Simulation summary

Within PBE0-D3(BJ)//ωB97X-D3(BJ), the reactant complex of the gas-phase oxidative addition Ir(hfac)(CO) + HCl → IrH(hfac)Cl(CO) (singlet; hfac: hexafluoroacetylacetonate) (remark: not checked against measurements) is found to have a relative enthalpy at 298 K (vs. separated reactants) of -114.1 kJ/mol.
Within PBE0-D3(BJ)//ωB97X-D3(BJ), the product complex for the gas-phase ligand-exchange reaction GaF3 + SiH(CH3)3 → GaHF2 + SiF(CH3)3 (multiplicity = 1) (remark: not checked against measurements) is found to have a relative enthalpy at 298 K (vs. separated reactants) of -163.6 kJ/mol.
the reactant complex of the gas-phase protolysis NbCl5 + CH3C(O)OH → Nb(CH3C(O)O)Cl4 + HCl (singlet) was studied in PW6B95-D3(BJ)//ωB97X-D3(BJ) (remark: not checked against measurements), where its relative enthalpy at 298 K (vs. separated reactants) equals -84.1 kJ/mol.
Within r2SCAN-D4//ωB97X-D3(BJ), the reactant complex of the gas-phase protolysis Ga(C2H5)3 + PH3 → Ga(C2H5)2(PH2) + C2H6 (singlet) (remark: not checked against measurements) is found to have a relative enthalpy at 298 K (vs. separated reactants) of -39.0 kJ/mol.
a reaction intermediate of RhCl3 + N2H4 → Rh(NH2)2Cl3 (oxidative addition, gas phase) (in the singlet state, with the new bonds and those yet to be cleaved) was studied in ωB97M-V//ωB97X-D3(BJ) (remark: not checked against measurements; a ground state's spin is unsure), where its relative enthalpy at 298 K (vs. separated reactants) equals -190.6 kJ/mol.
Within ωB97M-V//ωB97X-D3(BJ), the reactant complex of the gas-phase ligand exchange YCp3 + AlCl3 → YCp2Cl + AlCpCl2 (multiplicity = 1) (remark: not checked against measurements) is found to have a relative enthalpy at 298 K (vs. separated reactants) of -90.6 kJ/mol.
Within PBE0-D3(BJ)//ωB97X-D3(BJ), the pre-reaction complex of the gas-phase protolysis MoCl5 + CH3C(O)OH → Mo(CH3C(O)O)Cl4 + HCl (2S+1 = 2) (remark: not checked against measurements) is found to have a relative enthalpy at 298 K (vs. separated reactants) of -79.8 kJ/mol.
Within ωB97M-V//ωB97X-D3(BJ), the reactant complex of the gas-phase abstraction Cu(iPr-amd) + O → Cu(CH3CH(CH2)NC(CH3)NCH(CH3)CH3) + OH (triplet; iPr-amd: N,N'-diisopropylacetamidinate) (remark: not checked against measurements) is found to have a relative enthalpy at 298 K (vs. separated reactants) of -249.9 kJ/mol.
Within r2SCAN-D4//ωB97X-D3(BJ), the product complex for the gas-phase ligand-exchange reaction Nb(CH3)2Cl3 + Al(CH3)3 → Nb(CH3)3Cl2 + Al(CH3)2Cl (multiplicity = 1) (remark: not checked against measurements) is found to have a relative enthalpy at 298 K (vs. separated reactants) of -70.9 kJ/mol.
the reactant complex of the gas-phase oxidative addition Pt(CH3)2(CO) + SiH2Cl2 → Pt(SiH2Cl)(CH3)2Cl(CO) (singlet) was studied in r2SCAN-D4//ωB97X-D3(BJ) (remark: not checked against measurements), where its relative enthalpy at 298 K (vs. separated reactants) equals -91.6 kJ/mol.
the entrance-channel complex of the gas-phase Ga(OH)2F + H2O → Ga(OH)3 + HF protolysis (multiplicity = 1) was studied in r2SCAN-D4//ωB97X-D3(BJ) (remark: not checked against measurements), where its relative enthalpy at 298 K (vs. separated reactants) equals -81.3 kJ/mol.
the reactant complex of the gas-phase oxidative addition Ir(Me-amd)(CO)2 + N2H4 → Ir(Me-amd)(NH2)2(CO)2 (singlet; Me-amd: N,N'-dimethylacetamidinate) was studied in ωB97M-V//ωB97X-D3(BJ) (remark: not checked against measurements), where its relative enthalpy at 298 K (vs. separated reactants) equals -25.1 kJ/mol.